an α-In2Se3-type monolayer of In2Se3 (at -2% biaxial strain, in a form that is polar, but stacked as AbBaC, on the polar form's lattice) was studied in LDA (remark: not checked against measurements), where its total-energy difference E − E(polar) equals 15.00 meV per 5-atom cell. Within HSE06 on r²SCAN+rVV10 geometries, Ga2S3 (monolayer, structure type α-In2Se3) (at +1% biaxial strain, in a form with sixfold metals and the middle anion centred (AbCaB), on the polar form's lattice) (remark: not checked against measurements) is found to have a total-energy difference E − E(polar) of 538.55 meV per 5-atom cell.